Computed values

Task: estimate the PET-OMat-S (machine-learned potential) result for MoHfNa2O6 [R3] (uniaxial [1-100] strain of +1.5%, laterally clamped).
Answer: strain energy 1.816 meV atom⁻¹ and σ_uniaxial (tensile > 0) 3.324 GPa